Task: estimate the PET-MAD-S 1.6 (machine-learned potential) result for In5N4As (space group R3m).
Answer: elastic constant C44 34.77 GPa

Q: What does DFT-PBEsol give for AlN₂Sc (space group R-3m)?
A: The lowest optical phonon at the zone centre (negative if imaginary) is 220.2 cm⁻¹.

Q: What does DFT-PBEsol give for TaW (space group Cmmm) (under uniaxial strain of -1.5% in the [100] direction)?
A: The volume is 16.4 Å³ per atom.

Q: What does DFT-PBE give for Cl₃Co₂I₃ (space group Amm2) (remark: doubtful)?
A: The electron effective mass is 1.51 electron masses.